Simulation summary

With r²SCAN, we obtain for tetragonal TiPd6Sn (space group P4/mmm, No. 123) a calculated band gap E_g of 0.00 eV.